DFT results

FeNi4Rh4 (I4/mmm) by r²SCAN => Drude plasma frequency 4.56 eV, root mean square (RMS) electron velocity on the Fermi surface 3.21 ×10⁵ m/s, ρλ 9.20 ×10⁻¹⁶ Ω m², ω_p,min 4.28 eV, Drude plasma energy (maximum over directions) 5.07 eV, product of resistivity and electron mean free path along the most favourable axis 7.01 ×10⁻¹⁶ Ω m²
CaHfNbIr2 (I-4m2) by r²SCAN => Drude plasma frequency 3.39 eV, root mean square (RMS) electron velocity on the Fermi surface 4.24 ×10⁵ m/s, ρλ 19.1 ×10⁻¹⁶ Ω m², ω_p,min 3.32 eV, Drude plasma energy (maximum over directions) 3.51 eV, product of resistivity and electron mean free path along the most favourable axis 16.8 ×10⁻¹⁶ Ω m²
WRh4Pt4 (P1) by r²SCAN => Drude plasma frequency 3.78 eV, root mean square (RMS) electron velocity on the Fermi surface 2.79 ×10⁵ m/s, ρλ 10.6 ×10⁻¹⁶ Ω m², ω_p,min 3.27 eV, Drude plasma energy (maximum over directions) 4.15 eV, product of resistivity and electron mean free path along the most favourable axis 9.22 ×10⁻¹⁶ Ω m²
orthorhombic BaNi2Ga3 (Cmcm, No. 63) by r²SCAN => Drude plasma frequency 2.98 eV, root mean square (RMS) electron velocity on the Fermi surface 3.56 ×10⁵ m/s, ρλ 21.5 ×10⁻¹⁶ Ω m², ω_p,min 2.68 eV, Drude plasma energy (maximum over directions) 3.20 eV, product of resistivity and electron mean free path along the most favourable axis 16.3 ×10⁻¹⁶ Ω m²
LaCu4As3 (P4/mmm) by r²SCAN => Drude plasma frequency 4.19 eV, root mean square (RMS) electron velocity on the Fermi surface 5.88 ×10⁵ m/s, ρλ 17.2 ×10⁻¹⁶ Ω m², ω_p,min 3.98 eV, Drude plasma energy (maximum over directions) 4.58 eV, product of resistivity and electron mean free path along the most favourable axis 14.8 ×10⁻¹⁶ Ω m²
orthorhombic HfPtSi (Pnma, No. 62) by r²SCAN => Drude plasma frequency 1.08 eV, root mean square (RMS) electron velocity on the Fermi surface 3.53 ×10⁵ m/s, ρλ 158 ×10⁻¹⁶ Ω m², ω_p,min 0.94 eV, Drude plasma energy (maximum over directions) 1.31 eV, product of resistivity and electron mean free path along the most favourable axis 112 ×10⁻¹⁶ Ω m²
hexagonal Mg6AuGa2 (P-62m, No. 189) by r²SCAN => Drude plasma frequency 5.18 eV, root mean square (RMS) electron velocity on the Fermi surface 7.73 ×10⁵ m/s, ρλ 15.4 ×10⁻¹⁶ Ω m², ω_p,min 4.67 eV, Drude plasma energy (maximum over directions) 6.09 eV, product of resistivity and electron mean free path along the most favourable axis 12.5 ×10⁻¹⁶ Ω m²
tetragonal Ba2MgAg4Al3 (P-4m2, No. 115) by r²SCAN => Drude plasma frequency 4.00 eV, root mean square (RMS) electron velocity on the Fermi surface 4.52 ×10⁵ m/s, ρλ 16.3 ×10⁻¹⁶ Ω m², ω_p,min 3.86 eV, Drude plasma energy (maximum over directions) 4.06 eV, product of resistivity and electron mean free path along the most favourable axis 14.5 ×10⁻¹⁶ Ω m²